Mn₂NiAl₃ (P4/mmm), (101) facet, 8.0 Å thick film by HSE06 => near-Fermi-level density of states (DOS, window half-width ≈ 0.2 eV) 0.307 states/eV per atom, spin polarisation near the Fermi level 6.23 %, highest spin moment of any atom 4.196 μB
CaAuAs (P31m), V_Ca⁰, pure-element reservoirs, 27-atom supercell by PBEsol => ΔEf 3.3 eV
CrPSe₄ (P1̄), V_Se⁰ (site 2 of 4), supercell of 36 atoms by rVV10 => cell spin magnetic moment 18 μB, highest spin moment of any atom 2.903 μB
Nb₁₀AgAu (C2/m) by optB88-vdW (remark: doubtful: it includes the strain energy of another functional's geometry) => alloy formation enthalpy from the Cmmm parent compounds Nb₅Ag and Nb₅Au -1.997 meV per atom
Cu4ZrS4 (I-42m) by PBEsol => K0 87 GPa
Ta3W4Cr (P4/mmm) by r2SCAN => theoretical band gap Eg 0.0 eV
Ba₂MnNiAs₂N (P1) by r2SCAN (remark: doubtful) => near-Fermi-level density of states (DOS, window half-width ≈ 0.4 eV) 0.294 states/eV per atom, spin polarisation near the Fermi level 83.36 %, highest spin moment of any atom 2.937 μB
γ-InSe (R3m), Sn_Se (site 2 of 2), 1-in-14 replacement by rVV10 (remark: doubtful) => cell spin magnetic moment 0.237 μB, highest spin moment of any atom 0.040 μB
Sr2FeReO6 (I4/m), (100) surface, 11.0 Å film by r2SCAN (remark: doubtful) => specific surface energy 1.2 J/m2
TaNb₂Rh₃ (P4/mmm), vanadium substitutional on Ta, 1-in-4 replacement by HSEsol => near-Fermi-level density of states (DOS, window half-width ≈ 0.4 eV) 0.650 states/eV per atom
1T-SiTe₂ by rVV10 (remark: doubtful) => near-Fermi-level density of states (DOS, window half-width ≈ 0.4 eV) 0.513 states/eV per atom
CaMgN₁₂ (F222) by PBEsol => K0 57 GPa
BaSrPt8B2 (P6/mmm), neutral Pt-on-B antisite, 36-atom cell by r2SCAN => near-Fermi-level density of states (DOS, window half-width ≈ 0.4 eV) 0.500 states/eV per atom
TiV₂Ir (F4̄3m), Va_Ir⁰, pure-element reservoirs, 32-atom supercell by r²SCAN+D3(BJ) (remark: doubtful: the cells may be in different spin or electronic states, so their differences needn't come from the stated change) => ΔEf 4.3 eV
Zr3PdZn8 (Cm), neutral Zn vacancy (site 1 of 4), 36-atom cell by PBEsol => near-Fermi-level density of states (DOS, window half-width ≈ 0.4 eV) 0.605 states/eV per atom
FePt₃ (P4/mmm), Si_Pt (site 2 of 2), 1-in-24 replacement by r2SCAN => ΔE_sub -0.8 eV